First-principles data

compound & symmetry & case & functional & remark & result \\
\hline
tetragonal Ni$_6$SnSe$_2$ & I$\bar{4}$m2, tetragonal & - & r2SCAN+rVV10 & - & density 8.26 g/cm³; energy above competing phases 70 meV/atom; cohesive energy 4.44 eV/atom; states at Fermi level 0.61 per eV per atom \\
rhombohedral Ba$_3$Ca$_2$Au$_2$Te$_2$ & R$\bar{3}$m, rhombohedral & - & r2SCAN+rVV10 & - & volume 37.8 Å³ per atom \\
BaMg2 & Fd-3m & - & PBEsol with the coupling to phonons & - & Sommerfeld coefficient γ 21.29 mJ/(mol K²) \\
tetragonal Fr$_3$BiBr$_6$ & P4$_2$/m, tetragonal & - & r2SCAN & - & electronic permittivity 3.46 \\
tetragonal NaLi$_3$Au$_2$In$_2$ & P$\bar{4}$m2, tetragonal & - & r2SCAN & - & density 7.65 g/cm³; energy above competing phases 30 meV/atom; cohesive energy 2.63 eV/atom; states at Fermi level 0.33 per eV per atom \\
InSi2SCl & P3m1 & - & vdW-DF3-opt2 & - & formation energy -0.51 eV per atom \\
monoclinic potassium germanium tribromide & Cc, monoclinic & - & r2SCAN+rVV10 & - & formation energy -1.15 eV per atom \\
hexagonal WNiP$_2$ & P6$_3$/mmc, hexagonal & - & r2SCAN & - & phonon-limited resistivity at 300 K along the best direction in r2SCAN 21.33 μΩ cm; ratio of the highest to the lowest resistivity by direction in r2SCAN 1.08; phonon-limited resistivity at 77 K by Ziman's formula in r2SCAN 3.27 μΩ cm; rise of the phonon-limited resistivity with temperature at 300 K in r2SCAN 0.38 % per K; Drude lifetime of the electrons at 300 K in r2SCAN 17.8 fs; plasma energy in r2SCAN 3.49 eV \\
hexagonal CsNi$_2$In$_9$ & P6/mmm, hexagonal & - & r2SCAN & - & volume 24.6 Å³ per atom \\
trigonal LiRhSeS & P3m1, trigonal & carriers: holes & a model fitted to full electron-phonon transport (PBEsol, on bands fitted to HSE06's, with spin-orbit coupling) & - & best power factor with holes, as a mean over directions, by a model fitted to full matrix elements 20 μW/(cm K²) \\
trigonal Bi$_3$AsTe$_3$Se$_3$ & P3m1, trigonal & - & r2SCAN+D4 & - & magnetic moment 0.00 μB per atom \\
johachidolite (CaAlB$_3$O$_7$) & - & - & HSE06 & - & theoretical band gap 7.26 eV \\
monoclinic SbAsF$_6$ & Pm, monoclinic & - & r2SCAN & - & hydrostatic piezoelectric coefficient 27.4 pC/N; largest piezoelectric shear coefficient 92.9 pC/N; largest coupling of a shear thickness vibration 55.5 % \\
rhombohedral NaAuCd$_4$As$_2$ & R$\bar{3}$m, rhombohedral & - & r2SCAN & - & density 7.00 g/cm³; energy above competing phases 8 meV/atom; cohesive energy 2.12 eV/atom; states at Fermi level 0.11 per eV per atom \\
trigonal BiPoI & P$\bar{3}$m1, trigonal & - & rev-vdW-DF2 & - & magnetic moment 0.00 μB per atom \\
orthorhombic LuSn$_2$ & Cmcm, orthorhombic & - & PBEsol & - & coherence length without defects 2483 nm; product of λ and the phonons' mean square energy 63 meV²; London penetration depth without defects 43 nm; logarithmic mean energy of the phonons that couple 10.6 meV \\
monoclinic Na$_7$(HPO$_4$)$_2$(PO$_4$) & Pc, monoclinic & - & r2SCAN & - & magnetic moment 0.00 μB per atom \\
LiZnF3 & R3c & - & r2SCAN, averaged at 300 K & - & mean hole mass 2.99 mₑ \\
monoclinic NiFeP$_2$S$_2$ & P2$_1$/c, monoclinic & - & r2SCAN & - & volume 13.3 Å³ per atom \\
LiBiS2 & Fd-3m & - & HSE06 & without LO-TO splitting & highest zone-center phonon 264 cm⁻¹ \\
rhombohedral Li$_6$NiSi$_2$ & R$\bar{3}$m, rhombohedral & - & r2SCAN & - & largest atomic moment 0.43 μB; magnetisation 0.00 T; size of the spin polarisation at Fermi level 0.0 %; lead of parallel spins over the best other order -12.6 meV per magnetic atom \\
orthorhombic gallium(II) oxide & Imm2, orthorhombic & - & HSE06 & - & theoretical least direct gap 2.97 eV \\
cubic Cs$_2$LiAlF$_6$ & Fm$\bar{3}$m, cubic & - & BSE on r2SCAN & - & linear dichroism of the Li K edge 0.000 Mb; depth of the Li K edge's first peak under the conduction band by the Bethe-Salpeter equation 2.9 eV \\
rhombohedral sodium metatantalate & R3c, rhombohedral & - & r2SCAN, of the electrons alone, at long wavelengths & - & refractive index 2.146; birefringence 0.006 \\